At the PBEsol level, Au4Ni3 [Cm, no. 8] shows a calculated band gap of 0.00 eV.
According to LAK, Y2Au2In [P4/mbm] has a density of states within about 0.2 eV of the Fermi level of 0.617 states/eV per atom.